First-principles data

* orthorhombic Sc2ZrCu4Ge4 (scandium zirconium copper germanide) in Immm: r²SCAN n(Ge 4s) per atom summed over filled states 1.4, centre of gravity of the occupied Ge 4s states with respect to the Fermi energy -9.61 eV, n(Ge 4p) per atom summed over filled states 3.4, centre of gravity of the occupied Ge 4p states with respect to the Fermi energy -3.65 eV